Task: estimate the PBEsol result for adsorbed Cl* on the (111) facet of cobalt in Fm-3m (unreconstructed, with the B step (close-packed, with a triangular microfacet), on the vicinal (332) surface with terraces 11.3 Å wide, one Cl per 7.3 Å of step, with Cl at the step, bonded to 2 Co of the step's edge).
Answer: local magnetic moment on Cl 0.1 μB